Relaxed structures from a DFT study of C on Si's site near the interface of SiO2 on the polar faces of 4H-SiC (model 3)

They can include metastable forms and reference structures, such as a clean host or a free molecule. Learned potentials proposed many of the starting structures, and made any amorphous part.

A periodic cell (C92H8O62Si118, charge -1, net moment 1 μB), relaxed in r2SCAN:
280
Lattice="11.0972 0 0 -0.4268 11.089 0 -0.2774 0.1456 26.3739" pbc="T T T"
C 4.115 4.501 0.604
C 3.264 7.489 0.58
C 0.03 0.056 0.748
C 8.025 0.793 0.671
C 5.021 1.53 0.698
C 10.121 3.016 0.729
C 7.128 3.769 0.676
C 1.146 5.224 0.743
C 5.501 9.65 0.673
C 1.951 2.188 0.752
C 9.289 5.972 0.788
C 6.305 6.713 0.757
C 0.325 8.176 0.791
C 8.503 8.985 0.818
C 2.407 10.414 0.84
Si 3.708 2.756 1.238
Si 9.765 1.268 1.279
Si 6.73 2.031 1.312
Si 0.718 3.501 1.339
Si 8.841 4.247 1.324
Si 5.842 4.986 1.307
Si 2.857 5.744 1.265
Si 8.022 7.207 1.347
Si 5.004 7.945 1.298
Si 4.181 10.889 1.285
Si -0.113 6.459 1.369
Si 2.022 8.661 1.374
Si 10.222 9.449 1.41
Si 7.167 10.187 1.369
Si 1.617 0.548 1.622
C 9.724 1.279 3.201
C 6.721 2.025 3.198
C 3.716 2.764 3.164
C 0.74 3.501 3.229
C 8.848 4.24 3.216
C 5.853 4.983 3.193
C 2.878 5.733 3.176
C 8.01 7.218 3.231
C 5.003 7.944 3.194
C 7.16 10.165 3.24
C 4.162 10.891 3.198
C -0.104 6.461 3.25
C 2.035 8.668 3.258
C 10.172 9.427 3.285
C 1.609 0.546 3.411
Si 8.434 2.512 3.842
Si 5.43 3.259 3.825
Si 2.452 4.003 3.832
Si 7.569 5.477 3.845
Si 4.578 6.218 3.834
Si 6.295 0.301 3.852
Si 3.339 1.052 3.892
Si 0.306 1.796 3.914
Si 10.559 4.738 3.868
Si 1.604 6.946 3.874
Si 9.721 7.696 3.887
Si 6.717 8.433 3.855
Si 3.737 9.17 3.866
Si 8.874 10.655 3.879
Si 0.764 9.887 3.951
C 6.297 0.297 5.74
C 8.432 2.513 5.737
C 5.437 3.259 5.723
C 2.456 4.001 5.732
C 7.57 5.475 5.74
C 4.583 6.218 5.727
C 6.716 8.427 5.747
C 3.327 1.051 5.777
C 0.318 1.791 5.792
C 10.567 4.74 5.76
C 1.607 6.951 5.763
C 9.718 7.692 5.776
C 3.737 9.174 5.76
C 0.763 9.9 5.82
C 8.866 10.649 5.767
Si 1.61 0.554 6.416
Si 9.71 1.288 6.396
Si 6.719 2.025 6.36
Si 3.738 2.782 6.386
Si 0.754 3.519 6.404
Si 8.857 4.244 6.371
Si 5.857 4.985 6.367
Si 2.884 5.721 6.373
Si -0.095 6.462 6.407
Si 8.005 7.198 6.383
Si 5.008 7.933 6.387
Si 2.042 8.665 6.425
Si 10.144 9.415 6.42
Si 7.151 10.15 6.378
Si 4.169 10.897 6.392
C 6.716 2.024 8.236
C 8.863 4.248 8.245
C 2.883 5.722 8.246
C 1.606 0.551 8.302
C 9.715 1.286 8.266
C 3.729 2.788 8.269
C 0.762 3.522 8.294
C 5.849 4.986 8.252
C -0.081 6.467 8.297
C 8.016 7.2 8.261
C 5.001 7.925 8.275
C 2.04 8.662 8.313
C 10.148 9.42 8.299
C 7.15 10.142 8.256
C 4.16 10.894 8.267
Si 10.988 0.058 8.94
Si 8.004 0.785 8.871
Si 4.997 1.545 8.883
Si 2.038 2.28 8.935
Si 10.141 3.014 8.898
Si 7.145 3.76 8.858
Si 4.128 4.517 8.933
Si 1.216 5.248 8.949
Si 9.306 5.972 8.902
Si 6.309 6.708 8.891
Si 8.444 8.922 8.921
Si 5.437 9.652 8.892
Si 2.458 10.393 8.926
Si 3.297 7.401 8.955
Si 0.327 8.194 8.96
C 7.996 0.776 10.735
C 7.126 3.769 10.715
C -0.115 0.066 10.84
C 4.975 1.563 10.756
C 2.04 2.274 10.83
C 10.151 3.025 10.772
C 9.351 5.97 10.778
C 6.33 6.711 10.759
C 8.457 8.919 10.808
C 5.415 9.631 10.769
C 2.458 10.369 10.813
C 4.011 4.623 10.857
C 1.365 5.291 10.873
C 3.253 7.244 10.888
C 0.33 8.209 10.871
Si 6.71 2.029 11.295
Si 1.605 0.542 11.447
Si 9.671 1.301 11.443
Si 0.773 3.539 11.423
Si 8.854 4.258 11.372
Si 5.841 5.007 11.369
C 2.867 5.699 11.44
Si 8.047 7.173 11.443
Si 5.001 7.871 11.404
Si 7.148 10.131 11.386
Si 4.161 10.895 11.395
Si 3.731 2.824 11.485
Si -0.039 6.47 11.481
Si 2.049 8.642 11.505
Si 10.143 9.439 11.521
C 6.707 1.987 13.089
C 8.881 4.253 13.192
C 5.869 4.978 13.18
C 2.864 5.689 13.19
C 1.607 0.585 13.326
C 0.706 3.518 13.286
C 8.046 7.159 13.299
C 5.027 7.879 13.265
C 7.136 10.115 13.252
C 4.184 10.878 13.27
C 9.617 1.293 13.356
C 3.783 2.779 13.431
C -0.065 6.483 13.387
C 2.077 8.719 13.431
C 10.162 9.464 13.482
Si 6.319 0.328 13.767
Si 0.238 1.799 13.841
Si 4.602 6.125 13.801
Si 6.756 8.346 13.813
Si 3.361 1.029 13.903
Si 8.256 2.638 13.911
Si 5.654 3.278 13.933
Si 10.501 4.753 13.888
Si 2.396 3.932 13.97
Si 1.665 6.969 13.962
Si 9.698 7.684 13.996
Si 3.854 9.153 13.96
Si 8.777 10.658 13.99
Si 7.534 5.283 14.064
Si 0.807 9.993 14.069
C 7.116 3.567 15.162
O 6.414 0.479 15.392
O 4.621 5.903 15.433
O 6.703 8.247 15.443
O 3.443 0.852 15.527
O 0.126 1.896 15.459
O 10.248 4.797 15.527
H 9.676 7.635 15.481
O 2.084 3.695 15.632
O 1.865 7.082 15.61
O 4.214 9.131 15.598
O 8.455 10.659 15.63
O 1.031 10.25 15.722
H 7.143 3.628 16.241
Si 7.096 11.058 16.444
Si 1.07 2.695 16.495
Si 5.547 8.711 16.47
Si 2.421 0.188 16.582
Si 4.651 6.001 17.032
Si 10.529 4.889 17.102
Si 1.871 6.753 17.194
O 1.757 1.489 17.32
O 6.301 9.9 17.289
O 7.895 1.152 17.467
O 0.095 3.473 17.531
O 0.54 5.961 17.484
O 5.206 7.473 17.457
O 3.147 5.853 17.579
O 5.475 4.808 17.733
O 2.748 10.558 17.809
O 9.329 5.45 18.051
O 1.829 7.902 18.346
Si 7.591 1.646 18.945
O 7.03 3.16 18.988
Si 5.72 4.093 19.155
Si 9.653 6.264 19.44
O 10.528 7.649 19.421
Si 2.599 10.537 19.415
O 4.471 3.174 19.634
O 6.519 0.674 19.698
Si 0.936 8.225 19.672
O 8.985 1.594 19.776
O 1.172 9.836 19.823
O 3.843 9.612 19.92
O 8.21 6.683 20.024
O 3.079 0.935 20.077
O 5.99 5.234 20.27
O 10.455 5.186 20.37
O 5.911 7.884 20.498
Si 3.856 2.182 20.766
Si 6.786 6.55 20.758
Si 4.796 8.932 21.033
O 1.411 7.618 21.117
Si 6.28 0.602 21.309
Si 9.051 1.687 21.379
O 5.034 1.552 21.689
O 2.924 3.043 21.762
O 9.418 3.186 21.812
Si 10.363 4.491 21.821
O 5.584 10.16 21.765
O 10.128 0.663 22.005
O 7.609 1.232 21.99
O 3.85 8.107 22.043
O 2.799 5.688 22.092
O 7.093 6.351 22.346
Si 2.489 7.271 22.273
O 0.694 4.132 22.462
Si 2.297 4.247 22.63
O 9.638 5.55 22.783
O 8.732 9.646 23.257
Si 8.241 5.99 23.415
Si 9.496 11.065 23.446
O 2.023 7.603 23.833
O -0.132 11.023 24.117
O 2.704 4.188 24.214
O 8.65 7.28 24.28
Si 8.05 8.744 24.417
O 9.027 0.837 24.47
O 7.758 4.919 24.497
O 6.444 8.624 24.521
O 5.273 4.133 24.61
O 7.14 2.436 24.664
O 3.955 9.119 24.681
O 5.957 11.109 24.666
O 4.073 6.408 24.755
Si 3.162 7.736 25.04
Si 3.912 4.826 25.113
Si 7.589 0.998 25.194
Si 6.753 3.882 25.2
Si 5.378 9.681 25.193
Si 0.815 0.395 25.568
O 1.355 1.97 25.704
O 8.541 9.427 25.79
O 1.74 10.552 25.787
H 4.751 1.658 25.973
H 9.878 3.185 26.004
H 0.813 5.362 26.018
H 6.049 6.856 26.036
H 9.045 6.132 26.073
H 0.045 8.335 26.067

A periodic cell (C92H8O62Si118, charge -2), relaxed in r2SCAN:
280
Lattice="11.0972 0 0 -0.4268 11.089 0 -0.2774 0.1456 26.3739" pbc="T T T"
C 4.11 4.501 0.603
C 3.258 7.489 0.576
C 0.023 0.054 0.748
C 8.019 0.791 0.67
C 5.013 1.529 0.698
C 1.945 2.19 0.749
C 10.116 3.014 0.729
C 7.119 3.768 0.68
C 1.142 5.224 0.74
C 5.495 9.645 0.672
C 9.283 5.971 0.791
C 6.299 6.714 0.759
C 0.319 8.177 0.794
C 8.495 8.985 0.825
C 2.402 10.415 0.839
Si 3.7 2.757 1.232
Si 9.758 1.267 1.281
Si 6.724 2.023 1.321
Si 0.713 3.502 1.342
Si 8.838 4.244 1.33
Si 5.833 4.99 1.312
Si 2.853 5.745 1.267
Si 8.014 7.206 1.349
Si 4.995 7.943 1.302
Si 4.18 10.885 1.292
Si -0.116 6.456 1.373
Si 2.02 8.66 1.377
Si 10.216 9.45 1.415
Si 7.156 10.19 1.376
Si 1.61 0.55 1.623
C 9.72 1.277 3.205
C 6.719 2.022 3.202
C 3.715 2.763 3.159
C 0.738 3.498 3.232
C 8.846 4.238 3.219
C 5.849 4.98 3.196
C 2.875 5.732 3.178
C 8.008 7.214 3.233
C 5.003 7.942 3.2
C 7.158 10.161 3.246
C 4.16 10.889 3.2
C -0.107 6.459 3.252
C 2.034 8.665 3.26
C 10.17 9.427 3.287
C 1.607 0.545 3.411
Si 6.291 0.3 3.847
Si 8.43 2.511 3.841
Si 5.432 3.253 3.828
Si 2.452 4 3.828
Si 7.568 5.471 3.846
Si 4.579 6.215 3.83
Si 3.344 1.049 3.892
Si 0.305 1.794 3.913
Si 10.558 4.736 3.864
Si 1.602 6.945 3.871
Si 9.721 7.694 3.887
Si 6.718 8.431 3.858
Si 3.737 9.171 3.862
Si 0.767 9.884 3.95
Si 8.872 10.651 3.879
C 6.305 0.292 5.744
C 8.441 2.508 5.74
C 5.444 3.255 5.727
C 2.466 3.996 5.732
C 7.578 5.474 5.743
C 4.591 6.213 5.729
C 3.334 1.046 5.778
C 0.325 1.786 5.795
C 10.574 4.735 5.761
C 1.615 6.946 5.763
C 9.725 7.689 5.778
C 6.725 8.423 5.753
C 3.745 9.168 5.762
C 0.769 9.896 5.821
C 8.874 10.645 5.772
Si 1.618 0.549 6.413
Si 9.717 1.283 6.396
Si 6.725 2.021 6.359
Si 3.745 2.776 6.386
Si 0.763 3.514 6.4
Si 8.862 4.239 6.369
Si 5.864 4.98 6.365
Si 2.892 5.716 6.368
Si -0.088 6.459 6.403
Si 8.012 7.196 6.383
Si 5.015 7.929 6.385
Si 2.047 8.662 6.421
Si 10.15 9.41 6.419
Si 7.158 10.146 6.381
Si 4.174 10.893 6.391
C 6.72 2.019 8.24
C 8.866 4.245 8.249
C 2.885 5.72 8.245
C 1.609 0.546 8.304
C 9.717 1.281 8.272
C 3.733 2.783 8.275
C 0.766 3.519 8.293
C 5.852 4.984 8.257
C -0.079 6.465 8.299
C 8.019 7.198 8.268
C 5.005 7.923 8.279
C 2.044 8.658 8.316
C 10.15 9.415 8.305
C 7.153 10.139 8.267
C 4.163 10.892 8.273
Si 10.992 0.054 8.94
Si 8.005 0.783 8.878
Si 5.003 1.542 8.886
Si 2.037 2.275 8.93
Si 10.147 3.009 8.892
Si 7.146 3.754 8.853
Si 4.128 4.513 8.928
Si 1.218 5.246 8.944
Si 9.309 5.97 8.898
Si 6.311 6.707 8.889
Si 8.447 8.918 8.928
Si 5.438 9.651 8.895
Si 2.462 10.389 8.923
Si 3.3 7.399 8.952
Si 0.332 8.191 8.955
C 7.126 3.766 10.715
C -0.112 0.061 10.841
C 7.995 0.775 10.75
C 4.981 1.564 10.768
C 2.038 2.27 10.827
C 10.156 3.02 10.769
C 9.353 5.97 10.781
C 6.33 6.711 10.764
C 8.457 8.912 10.827
C 5.416 9.63 10.776
C 2.461 10.369 10.815
C 4.006 4.623 10.854
C 1.367 5.29 10.872
C 3.255 7.243 10.889
C 0.332 8.209 10.873
Si 6.713 2.032 11.317
Si 8.861 4.25 11.35
Si 1.606 0.54 11.444
Si 9.676 1.296 11.443
Si 0.774 3.536 11.419
Si 5.833 5.005 11.351
C 2.868 5.698 11.435
Si 8.044 7.164 11.446
Si 5.001 7.872 11.403
Si 7.147 10.131 11.396
Si 4.165 10.897 11.399
Si 3.727 2.823 11.481
Si -0.035 6.468 11.476
Si 2.053 8.643 11.499
Si 10.146 9.438 11.522
C 6.714 2.001 13.121
C 8.889 4.251 13.165
C 5.864 4.983 13.159
C 2.864 5.688 13.194
C 1.611 0.581 13.326
C 0.707 3.515 13.286
C 8.039 7.129 13.34
C 5.027 7.883 13.269
C 7.139 10.11 13.268
C 4.187 10.882 13.278
C 9.625 1.29 13.356
C 3.779 2.783 13.425
C -0.06 6.484 13.388
C 2.08 8.719 13.431
C 10.161 9.457 13.49
Si 6.321 0.334 13.775
Si 0.244 1.794 13.835
Si 4.6 6.13 13.795
Si 6.748 8.346 13.827
Si 3.363 1.034 13.901
Si 8.275 2.652 13.934
Si 10.506 4.752 13.876
Si 5.647 3.299 13.955
Si 2.395 3.932 13.965
Si 7.537 5.273 13.979
Si 1.669 6.97 13.959
Si 9.712 7.679 14.01
Si 3.854 9.159 13.96
Si 8.782 10.659 13.993
Si 0.81 9.991 14.068
C 7.148 3.701 15.16
O 6.42 0.494 15.404
O 4.64 5.917 15.431
O 3.441 0.863 15.53
O 0.137 1.888 15.457
O 10.233 4.804 15.516
H 9.694 7.628 15.496
O 6.697 8.23 15.458
O 2.084 3.698 15.633
O 1.872 7.088 15.61
O 4.215 9.137 15.602
O 8.459 10.654 15.639
O 1.033 10.25 15.725
H 7.161 3.707 16.242
Si 7.102 11.06 16.447
Si 1.073 2.694 16.49
Si 5.542 8.713 16.477
Si 2.419 0.193 16.58
Si 4.648 6.003 17.03
Si 10.524 4.889 17.089
Si 1.87 6.75 17.189
O 1.756 1.492 17.326
O 6.303 9.9 17.291
O 7.9 1.153 17.474
O 0.092 3.475 17.521
O 0.532 5.966 17.47
O 5.192 7.478 17.467
O 3.143 5.843 17.569
O 5.475 4.814 17.736
O 2.747 10.56 17.807
O 9.327 5.448 18.045
O 1.832 7.891 18.349
Si 7.59 1.648 18.95
O 7.028 3.163 18.986
Si 5.716 4.094 19.157
Si 9.65 6.259 19.438
O 10.529 7.643 19.418
Si 2.596 10.536 19.412
O 4.468 3.173 19.631
O 6.514 0.678 19.698
Si 0.937 8.219 19.673
O 8.982 1.597 19.782
O 1.17 9.832 19.816
O 3.842 9.613 19.917
O 8.206 6.68 20.015
O 3.074 0.934 20.073
O 5.987 5.235 20.271
O 10.448 5.179 20.367
O 5.912 7.886 20.493
Si 3.849 2.183 20.764
Si 6.785 6.551 20.76
Si 4.795 8.931 21.031
O 1.408 7.619 21.119
Si 6.273 0.604 21.311
Si 9.047 1.685 21.388
O 5.024 1.55 21.687
O 2.913 3.045 21.753
O 9.418 3.184 21.816
Si 10.359 4.492 21.825
O 5.581 10.16 21.758
O 10.117 0.652 22.007
O 7.598 1.241 21.987
O 3.848 8.101 22.033
O 2.793 5.686 22.083
O 7.092 6.352 22.343
Si 2.487 7.269 22.279
O 0.691 4.135 22.459
Si 2.295 4.248 22.633
O 9.631 5.554 22.777
O 8.724 9.638 23.258
Si 8.235 5.987 23.422
Si 9.486 11.057 23.455
O 2.019 7.604 23.829
O -0.142 11.021 24.119
O 2.704 4.186 24.209
O 8.643 7.279 24.281
Si 8.039 8.742 24.426
O 9.009 0.838 24.459
O 7.752 4.906 24.488
O 6.433 8.62 24.513
O 5.269 4.137 24.603
O 7.126 2.432 24.664
O 4.062 6.406 24.742
O 3.949 9.117 24.669
O 5.949 11.104 24.659
Si 3.158 7.737 25.049
Si 3.91 4.826 25.121
Si 7.576 0.994 25.202
Si 6.743 3.878 25.209
Si 5.37 9.677 25.2
Si 0.807 0.393 25.575
O 1.339 1.97 25.697
O 8.527 9.431 25.791
O 1.733 10.552 25.783
H 4.744 1.655 25.973
H 9.872 3.183 26.004
H 0.805 5.362 26.015
H 6.046 6.856 26.038
H 9.04 6.128 26.076
H 0.038 8.337 26.07

A periodic cell (C92H8O62Si118, charge -2), relaxed in r2SCAN:
280
Lattice="11.0972 0 0 -0.4268 11.089 0 -0.2774 0.1456 26.3739" pbc="T T T"
C 4.12 4.508 0.602
C 3.266 7.497 0.575
C 0.032 0.065 0.743
C 8.027 0.801 0.668
C 5.025 1.539 0.696
C 1.954 2.198 0.749
C 10.125 3.025 0.728
C 7.133 3.777 0.675
C 1.149 5.232 0.74
C 5.503 9.657 0.668
C 9.294 5.979 0.785
C 6.309 6.721 0.753
C 0.328 8.185 0.786
C 8.506 8.993 0.814
C 2.41 10.423 0.834
Si 3.711 2.764 1.242
Si 9.768 1.277 1.282
Si 6.732 2.04 1.316
Si 0.722 3.511 1.342
Si 8.847 4.256 1.329
Si 5.847 4.994 1.31
Si 2.86 5.752 1.267
Si 8.026 7.214 1.348
Si 5.007 7.952 1.299
Si 4.183 10.898 1.285
Si -0.109 6.468 1.371
Si 2.024 8.67 1.373
Si 10.224 9.456 1.409
Si 7.17 10.195 1.369
Si 1.621 0.558 1.62
C 9.727 1.289 3.197
C 6.724 2.034 3.197
C 3.719 2.774 3.162
C 0.744 3.512 3.227
C 8.852 4.249 3.216
C 5.856 4.991 3.192
C 2.882 5.743 3.171
C -0.099 6.47 3.247
C 8.016 7.226 3.227
C 5.007 7.953 3.189
C 7.163 10.175 3.233
C 4.166 10.901 3.193
C 2.037 8.677 3.252
C 10.172 9.435 3.277
C 1.612 0.558 3.404
Si 8.437 2.521 3.847
Si 5.432 3.268 3.832
Si 2.456 4.014 3.84
Si 4.581 6.227 3.839
Si 6.298 0.309 3.856
Si 3.341 1.062 3.896
Si 0.31 1.808 3.917
Si 10.564 4.748 3.874
Si 7.572 5.486 3.851
Si 1.609 6.955 3.879
Si 9.727 7.705 3.891
Si 6.724 8.444 3.852
Si 3.741 9.181 3.866
Si 0.764 9.899 3.946
Si 8.878 10.664 3.879
C 6.3 0.305 5.739
C 8.434 2.522 5.737
C 5.438 3.268 5.724
C 2.461 4.015 5.734
C 7.573 5.484 5.74
C 4.587 6.229 5.724
C 6.729 8.44 5.732
C 3.74 9.186 5.748
C 3.329 1.061 5.774
C 0.321 1.804 5.788
C 10.571 4.75 5.76
C 1.612 6.961 5.759
C 9.726 7.7 5.775
C 0.758 9.915 5.803
C 8.871 10.659 5.761
Si 1.609 0.563 6.415
Si 9.715 1.297 6.398
Si 6.72 2.033 6.367
Si 3.738 2.792 6.399
Si 0.761 3.531 6.415
Si 8.861 4.253 6.377
Si 5.854 4.995 6.376
Si 2.889 5.736 6.398
Si -0.083 6.469 6.418
Si 8.011 7.21 6.384
Si 5.021 7.949 6.379
Si 2.037 8.684 6.415
Si 10.147 9.425 6.423
Si 7.159 10.16 6.382
Si 4.169 10.905 6.399
C 6.715 2.029 8.237
C 8.868 4.255 8.247
C 5.03 7.949 8.237
C 1.602 0.561 8.289
C 9.719 1.293 8.262
C 3.727 2.799 8.273
C 0.77 3.536 8.295
C 5.845 4.994 8.256
C 2.893 5.76 8.265
C -0.068 6.47 8.305
C 8.024 7.207 8.256
C 2.025 8.693 8.271
C 10.148 9.426 8.302
C 7.163 10.155 8.257
C 4.161 10.904 8.267
Si 10.991 0.065 8.941
Si 8.009 0.797 8.876
Si 4.991 1.553 8.904
Si 2.034 2.283 8.939
Si 10.154 3.017 8.901
Si 7.141 3.767 8.853
Si 9.317 5.983 8.896
Si 6.306 6.725 8.881
Si 8.447 8.924 8.928
Si 5.447 9.667 8.9
Si 2.454 10.406 8.932
Si 4.109 4.535 8.963
Si 1.245 5.257 8.992
Si 3.32 7.49 8.962
Si 0.344 8.202 8.956
C 8.005 0.793 10.742
C 7.117 3.777 10.707
C 6.328 6.731 10.749
C 3.355 7.641 10.73
C 10.974 0.066 10.847
C 4.968 1.56 10.771
C 2.014 2.262 10.818
C 10.147 3.002 10.768
C 9.366 5.977 10.771
C 8.463 8.91 10.834
C 5.48 9.691 10.772
C 2.436 10.447 10.815
C 4.008 4.553 10.87
C 1.335 5.222 10.913
C 0.351 8.218 10.864
Si 6.691 2.034 11.289
Si 8.87 4.249 11.31
Si 5.793 5.021 11.311
Si 1.598 0.565 11.444
Si 9.667 1.308 11.431
Si 8.041 7.154 11.43
Si 4.991 7.944 11.352
Si 2.1 8.692 11.446
Si 7.165 10.157 11.386
Si 4.167 10.908 11.38
Si 3.668 2.851 11.522
Si 0.792 3.524 11.456
Si 0.006 6.464 11.465
Si 10.161 9.431 11.511
C 2.697 4.97 11.743
C 6.709 1.991 13.102
C 8.888 4.252 13.131
C 5.849 4.983 13.125
C 2.843 5.595 13.231
C 5.022 7.876 13.24
C 1.6 0.581 13.337
C 0.666 3.487 13.325
C 7.14 10.103 13.265
C 4.187 10.871 13.273
C 9.601 1.289 13.365
C -0.06 6.472 13.378
C 8.034 7.105 13.357
C 2.083 8.71 13.409
C 3.801 2.755 13.477
C 10.158 9.452 13.478
Si 6.316 0.324 13.765
Si 4.569 6.123 13.758
Si 6.728 8.334 13.818
Si 3.366 1.012 13.918
Si 0.224 1.777 13.863
Si 8.273 2.652 13.86
Si 5.63 3.293 13.889
Si 10.503 4.742 13.876
Si 7.522 5.266 13.873
Si 1.686 6.944 13.92
Si 3.848 9.142 13.936
Si 2.379 3.893 13.969
Si 9.726 7.673 14.004
Si 8.776 10.645 13.994
Si 0.819 9.97 14.055
C 7.155 3.731 15.11
O 6.44 0.528 15.394
O 4.687 5.92 15.408
O 3.429 0.826 15.549
O 0.076 1.826 15.485
O 10.181 4.813 15.515
H 9.713 7.639 15.49
O 6.697 8.219 15.453
O 1.86 7.064 15.587
O 4.213 9.126 15.586
O 8.457 10.641 15.641
O 2.047 3.606 15.665
O 1.024 10.208 15.722
H 7.159 3.722 16.195
Si 7.099 11.054 16.44
Si 1.028 2.63 16.509
Si 5.532 8.705 16.462
Si 2.4 0.149 16.583
Si 4.657 6.002 17.003
Si 10.515 4.863 17.082
Si 1.869 6.721 17.159
O 1.703 1.42 17.348
O 6.288 9.901 17.275
O 7.906 1.146 17.469
O 0.031 3.429 17.52
O 3.154 5.83 17.54
O 0.552 5.908 17.471
O 5.195 7.472 17.463
O 5.483 4.811 17.72
O 2.754 10.529 17.806
O 9.326 5.448 18.039
O 1.827 7.864 18.327
Si 7.596 1.647 18.942
O 7.027 3.159 18.979
Si 5.716 4.093 19.14
Si 9.658 6.25 19.429
O 10.536 7.632 19.415
Si 2.604 10.522 19.406
O 4.47 3.17 19.623
O 6.527 0.673 19.696
Si 0.949 8.199 19.654
O 8.987 1.608 19.78
O 1.183 9.811 19.816
O 3.852 9.606 19.921
O 8.217 6.671 20.021
O 3.082 0.922 20.071
O 5.988 5.232 20.26
O 10.457 5.169 20.361
O 5.925 7.882 20.501
Si 3.856 2.175 20.753
Si 6.791 6.541 20.753
Si 4.806 8.928 21.031
O 1.424 7.598 21.105
Si 6.283 0.602 21.305
Si 9.051 1.693 21.384
O 5.034 1.55 21.68
O 2.922 3.037 21.75
O 9.422 3.189 21.827
Si 10.37 4.493 21.82
O 5.591 10.159 21.761
O 10.126 0.664 22.003
O 7.607 1.24 21.988
O 3.86 8.1 22.039
O 2.814 5.681 22.09
O 7.097 6.334 22.339
Si 2.499 7.264 22.269
O 0.703 4.135 22.46
Si 2.308 4.242 22.628
O 9.65 5.563 22.773
O 8.733 9.649 23.253
Si 8.249 5.988 23.411
Si 9.496 11.069 23.448
O 2.027 7.605 23.823
O -0.132 11.033 24.115
O 2.72 4.18 24.208
O 8.645 7.284 24.27
Si 8.047 8.748 24.414
O 9.022 0.845 24.462
O 7.78 4.907 24.489
O 6.44 8.629 24.511
O 5.287 4.155 24.605
O 7.132 2.438 24.661
O 4.069 6.413 24.747
O 3.955 9.123 24.673
O 5.958 11.113 24.661
Si 3.162 7.742 25.04
Si 3.92 4.832 25.115
Si 7.587 1.003 25.197
Si 6.761 3.888 25.203
Si 5.378 9.686 25.193
Si 0.816 0.405 25.569
O 1.356 1.98 25.698
O 8.539 9.433 25.782
O 1.742 10.562 25.78
H 4.754 1.669 25.971
H 9.881 3.196 26.004
H 0.816 5.371 26.015
H 6.053 6.861 26.033
H 9.053 6.135 26.07
H 0.047 8.341 26.062
